Ge1 O16 Si3 Sn4 (space group Imm2, #44) was studied in r2SCAN+rVV10 (remark: doubtful: the cell and its end members may not have kept one structure), where its formation energy referenced to the Immm phases of SnGeO4 and SnSiO4 equals -5.991 meV atom⁻¹.

Within GGA-PBE, Ge1 O8 Si1 Sn2 (space group Immm, #71) (remark: doubtful: the cell and its end members may not have kept one structure) is found to have a formation energy referenced to the Immm phases of SnGeO4 and SnSiO4 of -8.532 meV atom⁻¹.